Computed values

Calculations on O₃ScV (Pnma, orthorhombic) with r²SCAN yield a density of 4.66 g/cm³, a formation energy with respect to competing phases of 40 meV atom⁻¹ and a cohesive energy of the solid of 6.66 eV/atom.
Calculations on BaCaO₆Ti₂ (Amm2, orthorhombic) with r²SCAN yield a density of 5.00 g/cm³, a formation energy with respect to competing phases of 33 meV atom⁻¹ and a cohesive energy of the solid of 6.44 eV/atom.
With r²SCAN, we obtain for Al₂O₅Sr₂ (Ima2, orthorhombic) a density of 4.59 g/cm³, a formation energy with respect to competing phases of 52 meV atom⁻¹ and a cohesive energy of the solid of 5.99 eV/atom.
With r2SCAN+rVV10, we obtain for Pd₃Se₄ (R-3m, rhombohedral) a density of 7.72 g/cm³, a formation energy with respect to competing phases of 68 meV atom⁻¹, a cohesive energy of the solid of 3.72 eV/atom and a density of states at the Fermi level of 0.36 per eV per atom.
With r2SCAN+rVV10, we obtain for SbSe₆Te₂ (C2/m, monoclinic) a density of 5.74 g/cm³, a formation energy with respect to competing phases of 35 meV atom⁻¹, a cohesive energy of the solid of 2.72 eV/atom and a density of states at the Fermi level of 0.29 per eV per atom.
With r2SCANh, we obtain for GeO₁₆Sn₇ (C2, monoclinic) a density of 7.05 g/cm³ and a formation energy with respect to competing phases of 37 meV atom⁻¹.
Calculations on Sb₄V₃ (C2/m, monoclinic) with r²SCAN yield a density of 6.73 g/cm³, a formation energy with respect to competing phases of 105 meV atom⁻¹, a cohesive energy of the solid of 3.60 eV/atom and a density of states at the Fermi level of 0.38 per eV per atom.
Calculations on Sr2HoNbO6 (Fm-3m) with r²SCAN yield a density of 6.09 g/cm³ and a formation energy with respect to competing phases of 64 meV atom⁻¹.